RPBE//rev-vdW-DF2 gives Ta(CH3)Cl2* on Al-terminated Al3Ta(110) (remark: the same calculation in rev-vdW-DF2 missed its lab check) a formation energy (against Ta(s), CH4(g), HCl(g) and H2(g)) of -1.13 eV.

DD-PBE0 predicts that O interstitial in 2:1:1 (In:Ga:Zn) amorphous In-Ga-Zn oxide (at a site where it rests at charge 0 as a peroxide ion, with O bonded to In at 2.12 Å, In at 2.22 Å, and O bonded to Zn at 2.01 Å, In at 2.16 Å, Fermi level at the conduction band minimum, against ½O2) (remark: a learned potential made the glass; not checked against measurements, and a related check on crystals missed; one site in one model) has a formation energy (charge 0) of 0.55 eV and a formation energy (charge -2) of -0.88 eV.